Simulation summary

At the HSE level, Zr<sub>4</sub>O<sub>6</sub>(OH)<sub>4</sub>·H<sub>2</sub>O (C2/c) shows a calculated min. direct gap of 5.51 eV. According to HSE, FeSbO<sub>4</sub> (P2/c) has a calculated min. direct gap of 3.82 eV, a mass per unit volume of 5.44 g/cm^3 and a formation energy with respect to competing phases of 44 meV per atom. In the lab, FeSbO4 (rutile, P42/mnm) shows a density of 6 g/cm³ (powder).